Simulation summary

| formula | space group | case | functional | energy released on O2 uptake [eV per molecule] | O2 mass uptake (step 1) [%] |
|---|---|---|---|---|---|
| Au4Ta3 | I4/mmm, No. 139 | species: O2 | r2SCAN meta-GGA | 8.43 | 6.0 |
| Al7Pd16Y6 | Fm-3m, No. 225 | species: O2 | r2SCAN meta-GGA | 11.63 | 1.0 |
| HfZr3O6 | Cmm2 | species: O2 | r2SCAN meta-GGA | 10.83 | 5.8 |
| ScRu3Be2Al6 | P6/mmm | species: O2 | r2SCAN meta-GGA | 11.89 | 3.4 |
| Ba2BiI2K | P-3m1, No. 164 | species: O2 | r2SCAN+rVV10 | 8.66 | 0.6 |